First-principles data

r²SCAN gives an O atom (bonded to 1 In, 1 Ga and 1 Zn; 2.66 Å from the defect) at an O vacancy holding one H (charge -1; as H on metal; the missing O was bonded to 2 Ga and 1 Zn; nearest metals Zn at 1.4 Å, Ga at 1.4 Å, Ga at 2.0 Å, Zn at 3.4 Å and Zn at 3.7 Å) in amorphous InGaZnO4 (cooled at 3 K/ps) (remark: not checked against measurements; a learned potential made the glass; it may ionize in a larger cell; metals trap two of the electrons, and in HSE06 such forms are almost never as stable as charge +1; without the cell's charged background, about 0.2 eV higher per unit of positive charge; with the core hole its sign may differ) an O 1s XPS binding energy shift (initial-state approximation) referenced to the mean of all O sites in the defect-free film of -0.35 eV and an O 1s binding energy shift without final-state effects, relative to the same atom in the absence of the defect of -0.39 eV.